DFT results

crystal, symmetry, functional, result
Mg5Pd3, No. 140, DFT (r2SCAN), "plasma frequency 5.75 eV; vF,rms 8.03 ×10⁵ m/s; ρ·λ 12.7 ×10⁻¹⁶ Ω m²; lowest free-carrier plasma energy 5.56 eV; maximum Drude plasma frequency 5.84 eV; resistivity–mean free path product along the best axis 12.4 ×10⁻¹⁶ Ω m²"
La3Fe2C6, No. 11, DFT (r2SCAN), shear modulus 40.4 GPa; tensile modulus 105 GPa; Poisson's ratio σ 0.30; calculated density 6.04 g/cc; hydrostatic bulk modulus 84.4 GPa; AU 1.9
Co2Pt3Cu, No. 123, DFT (r2SCAN), ρλ along the worst axis 12.0 ×10⁻¹⁶ Ω m²; transport spin polarization 47 %
La2Ni3IrAs4, P-4m2, DFT (r2SCAN), "iridium 5d band centre (filled states only, Fermi level at zero) -3.10 eV; occupation n_4s per As atom 1.6; arsenic 4s band centre (filled states only, Fermi level at zero) -11.88 eV; occupation n_4p per As atom 3.6; arsenic 4p band centre (filled states only, Fermi level at zero) -4.35 eV"